zinc-blende GaP (F-43m), Cd-on-Ga substitution (Cd_{Ga}), charge -1, atom: P with 3 Ga at 2.32 Å and 1 Cd at 2.49 Å, 2.5 Å from the defect by r2SCAN → QTAIM atomic charge of P in the ground state -0.81 e, Bader charge difference Δq of P (defective minus pristine crystal) -0.01 e